Compound & Symmetry & Theory & Remark & Result \\
\hline
TiNiAs$_2$ & P-3m1 & r2SCAN & - & density 6.85 g/cm³; energy above competing phases 23 meV/atom; cohesive energy 4.44 eV/atom; states at Fermi level 0.57 per eV per atom \\
TbFe₂Al & P-3m1 & r2SCAN & 4f moments left out & largest atomic moment 2.70 μB; magnetisation 0.75 T; size of the spin polarisation at Fermi level 27 %; lead of parallel spins over the best other order 11 meV per magnetic atom \\
Mg7MnTa16O48 & Fmmm & HSE06 & - & calculated band gap 3.30 eV \\
trinickel diborate kotoite & - & r²SCAN+U & - & shear modulus 83 GPa; Young's modulus 213 GPa \\
Ag$_2$SiTeS$_2$ & Imm2 & r²SCAN+rVV10 & - & volume 24.0 Å³ per atom \\
Sr$_{11}$Sb$_{10}$ & Immm & r²SCAN+rVV10 & - & net moment 0.00 μB per atom \\
B2 RhIn(110) slab & - & r2SCAN & - & adsorption energy of whole H2O in r2SCAN -0.28 eV \\
HfTeSe & P2$_1$/m & r²SCAN+rVV10 & - & bulk modulus 28 GPa \\
Sc5Au2Sb & I4/mcm & r2SCAN & - & volume 21.9 Å³ per atom \\
RaMo(AsO$_4$)$_2$ & C2/m & r²SCAN+U & - & density 5.31 g/cm³; energy above competing phases -13 meV/atom \\
Ta3Cr8Al & P3m1 & r2SCAN & - & elongation of the equilibrium shape 1; flatness of the equilibrium shape 1.034; share of the equilibrium shape on its main form of face 21 %; mean surface energy of the equilibrium shape 3.27 J/m²; formation energy of a 5 nm particle 0.407 eV per atom; sphericity of the equilibrium shape 0.98 \\
MnCo$_5$Ga$_2$(101) slab & I4/mmm & r2SCAN & - & work function 4.31 eV \\